Calculations on the (101) surface of C16 Zr2Ni in I4/mcm (8.2 Å film) with PBE yield a density of states within about 0.2 eV of the Fermi level of 1.277 states/eV per atom.
Calculations on CdCo2Sb2P6O24 in R-3 with PBE+U yield a mean electron effective mass of 3.45 electron masses.
Calculations on the (11-20) surface plane of Ge3Sn in No. 156 (4.2 Å film, hydrogen-capped) with WC yield a computed band gap of 2.69 eV.
Calculations on InSc2AlO6 in No. 146 with HSE06 (remark: doubtful: it includes the strain energy of another functional's geometry) yield an energy of mixing from InSc3O6 and InAl3O6 in the R3 structure of 18.52 meV/atom.
With LAK, we obtain for Sn at the Ga position (site 2 of 2) in GaAlN2 in No. 156 (1 in 8) a computed widest gap near the Fermi level of 2.913 eV and a computed gap between filled and empty levels of 0.000 eV.
With PBE, we obtain for a (110) film of AuInSn2 (about 7 Å thick (on the ordered crystal's own axes)) (remark: doubtful) a density of states within about 0.2 eV of the Fermi level of 0.507 states/eV per atom.
Calculations on Co at the Ni position in Ni2AlO4 in No. 141 (1 in 8) with PBE (remark: not the ground state) yield a lattice constant a of 5.750 Å, a lattice constant c of 8.202 Å, a mean distance from the doped site to its 6 nearest neighbours of 1.930 Å and a change in volume per atom of -0.592 %.
With r²SCAN, we obtain for SnSiO4 in No. 30 a mean electron effective mass of 0.30 electron masses.
With PBE, we obtain for a neutral N vacancy (site 2 of 4) in In3GaN4 in No. 156 (32-atom cell) (remark: doubtful) a net spin moment of the cell of 0.146 μB and a largest spin moment on one atom of 0.012 μB.
With SevenNet-0+D3(BJ) (machine-learned potential), we obtain for the (110) surface of zinc-blende MgSe in F-43m (8.4 Å film) a surface energy of 0.69 J/m².
With PET-MAD-S 1.6+D3(BJ) (machine-learned potential), we obtain for W2Se3S in No. 8 a volume of 20.0 Å³ per atom.
Calculations on the (010) surface plane of Sb4SeTe5 in No. 12 (4.2 Å film) with HSE06 yield a computed smallest direct gap of 1.815 eV.
With rev-vdW-DF2, we obtain for a sheet of alpha-GeSe in Pnma (4 layers) a cleavage energy of 0.50 J/m².
With PBE, we obtain for the (11-20) surface plane of GeSi3 in No. 160 (5.9 Å film, hydrogen-capped) a computed smallest direct gap of 1.498 eV.
With PET-OMat-S (machine-learned potential), we obtain for InGa4Sb5 in No. 8 a volume of 31.3 Å³ per atom.
Calculations on TaTiGe2Si2 in No. 22 with WC yield a density of states within about 0.4 eV of the Fermi level of 0.297 states/eV per atom.